Relaxed structures from a DFT study of HfF4 adsorbed on Si-terminated HfSi(210) (axes b < c < a)

They can include metastable forms and reference structures, such as a clean host or a free molecule. Learned potentials proposed many of the starting structures, and made any amorphous part.

A slab (F4Hf25Si24), relaxed in rev-vdW-DF2 with the first 20 atoms held:
53
Lattice="11.48 0 0 -4.7718 9.3161 0 0 0 22.5" pbc="T T F"
Si 0.788 1.233 6
Si 4.815 4.577 6
Si -1.598 5.891 6
Si 2.429 9.235 6
Hf 9.566 1.217 6.156
Hf 3.223 2.393 6.156
Hf 7.18 5.875 6.156
Hf 0.837 7.051 6.156
Hf 6.514 2.595 6.669
Hf 0.172 3.771 6.669
Hf 4.129 7.253 6.669
Hf -2.214 8.428 6.669
Si 4.923 0.411 6.825
Si 8.95 3.754 6.825
Si 2.537 5.069 6.825
Si 6.564 8.412 6.825
Si 2.329 3.303 8.543
Si 7.395 4.618 8.543
Si -0.057 7.961 8.543
Si 5.009 9.276 8.543
Hf 4.692 4.629 8.732
Hf 2.307 9.254 8.741
Hf 0.738 1.107 8.75
Hf -1.655 5.767 8.758
Hf 4.039 1.338 9.245
Hf 9.189 2.475 9.227
Hf 1.639 6 9.236
Hf 6.788 7.139 9.242
Si 0.071 3.764 9.338
Si -2.313 8.417 9.344
Si 6.486 2.51 9.376
Si 4.068 7.182 9.392
Si 4.906 3.325 11.097
Hf 2.213 3.351 11.183
Hf -0.166 7.993 11.18
Hf 4.98 9.189 11.177
Si -0.141 2.071 11.319
Hf 7.345 4.502 11.313
Si 2.554 7.97 11.341
Si -2.554 6.727 11.356
Hf 1.564 0.069 11.616
Hf -0.817 4.729 11.616
Hf 6.724 1.225 11.764
Hf 4.314 5.86 11.787
Si 9.096 2.493 12.011
Si 1.538 5.868 12.041
Si 6.639 7.235 12.019
Si 3.931 1.226 12.072
F 6.964 4.318 13.578
Hf 5.214 3.288 13.735
F 4.503 5.256 13.822
F 6.572 1.71 13.851
F 4.202 2.796 15.284

A slab (F4Hf25Si24), relaxed in rev-vdW-DF2 with the first 20 atoms held:
53
Lattice="11.48 0 0 -4.7718 9.3161 0 0 0 22.5" pbc="T T F"
Si 0.788 1.233 6
Si 4.815 4.577 6
Si -1.598 5.891 6
Si 2.429 9.235 6
Hf 9.566 1.217 6.156
Hf 3.223 2.393 6.156
Hf 7.18 5.875 6.156
Hf 0.837 7.051 6.156
Hf 6.514 2.595 6.669
Hf 0.172 3.771 6.669
Hf 4.129 7.253 6.669
Hf -2.214 8.428 6.669
Si 4.923 0.411 6.825
Si 8.95 3.754 6.825
Si 2.537 5.069 6.825
Si 6.564 8.412 6.825
Si 2.329 3.303 8.543
Si 7.395 4.618 8.543
Si -0.057 7.961 8.543
Si 5.009 9.276 8.543
Hf 2.302 9.29 8.737
Hf 0.743 1.106 8.75
Hf 4.688 4.601 8.756
Hf -1.645 5.766 8.753
Hf 4.034 1.349 9.238
Hf 9.171 2.48 9.242
Hf 1.648 5.995 9.226
Hf 6.801 7.144 9.242
Si 0.072 3.753 9.338
Si 6.458 2.528 9.405
Si 4.09 7.162 9.377
Si -2.301 8.422 9.353
Si 2.522 7.995 11.109
Hf 2.241 3.308 11.16
Hf 7.364 4.537 11.2
Hf 4.98 9.196 11.166
Si -0.16 2.073 11.322
Si -2.551 6.736 11.336
Hf -0.176 8.003 11.295
Si 4.952 3.36 11.378
Hf 1.582 0.096 11.622
Hf -0.856 4.71 11.597
Hf 6.747 1.2 11.797
Hf 4.301 5.973 11.825
Si 3.946 1.262 12.039
Si 1.539 5.758 11.977
Si 6.676 7.217 12.041
Si 9.042 2.542 12.058
F 0.047 7.952 13.599
Hf 2.044 7.681 13.835
F 6.955 0.413 13.854
F 3.908 6.699 13.856
F 1.755 7.021 15.604
